Computed values

Ir (I4/mmm, no. 139), substitutional rhenium atom, 1 in 36; r2SCAN; lattice constant a: 2.720 Å; lattice constant c: 3.842 Å; mean distance from the doped site to its 12 nearest neighbours: 2.700 Å; change in volume per atom: 0.046 %
zinc-blende FeN (F-43m, no. 216); r2SCAN (remark: doubtful: two programs disagree under PBEsol); density: 6.226 g/cm³
Ta3Mo (P4/nmm, no. 129), (101) slab, 9.4 Å film; r2SCAN; mean distance to the nearest neighbour: 2.696 Å; distance between the film's outermost nuclei: 8.603 Å; shortest distance between two atoms: 2.589 Å
In3AsSb2 (Cm, no. 8), neutral indium-on-arsenic antisite defect (5-fold site), 24-atom cell, from the pure elements; vdW-DF2 (remark: doubtful: it includes the strain energy of another functional's geometry); formation energy: 0.55 eV
Ca6SeTe4S (C2/m, no. 12); r2SCAN; hole mass (harmonic mean over directions): 0.380 m_e; shear modulus (Hill average): 29.56 GPa; Young's modulus (Hill average): 72.48 GPa; energy of mixing from Ca6SeTe5 and Ca6SeS5 in the C2/m structure: 28.05 meV/atom; Poisson's ratio (Hill average): 0.226; longitudinal speed of sound in a polycrystal: 4.577 km/s
AgIn4 (I4/m), (001) surface, 9.8 Å film; r2SCAN (remark: doubtful: the cells may differ in a second way, such as a distortion that only some of them made, so their differences needn't come from the stated change); density of states within about 0.2 eV of the Fermi level: 0.369 states/eV per atom
Ag5Cu2Au (Pmm2); MACE-MPA-0 (machine-learned potential); formation energy: 0.02 eV/atom
stannite Cu2ZnGeS4 (I-42m), B substituting for Zn, 1 in 4; LDA (remark: doubtful: it includes the strain energy of another functional's geometry); substitution energy: 1.82 eV
TiNb2 (I4/mmm, no. 139), (100) slab, 11.4 Å film; r²SCAN+SOC; surface energy: 2.08 J/m2
ScTa6Nb2 (Immm); HSE06; theoretical band gap: 0.00 eV
YAgSeTe (C2/m, no. 12); PBEsol; volume: 26.1 Å³/atom
Cu2HfSe3 (P21/m), sheet, 1 layer; HISS+SOC; theoretical band gap: 1.44 eV
La2Ni3MnGe4 (P-4m2, no. 115), aluminum on the germanium site (site 1 of 3), 1 in 16; r2SCAN; density of states within about 0.4 eV of the Fermi level: 0.533 states/eV per atom; spin polarisation near the Fermi level: 2.44 %; net spin moment of the cell: 14.77 μB; largest spin moment on one atom: 3.817 μB
MgCdHf2Ti2O10 (Cm); HSE06 (remark: doubtful: it includes the strain energy of another functional's geometry); energy of mixing from MgHfTiO5 and CdHfTiO5 in the Cmc21 structure: 4.152 meV/atom
YSc3Cu4 (P4/mmm, no. 123), hafnium on the scandium site (site 1 of 3), 1 in 12; PBEsol; substitution energy: 0.37 eV
K2Ag2ZrS4 (C222, no. 21); PET-OMat-S (machine-learned potential); volume: 27.3 Å³/atom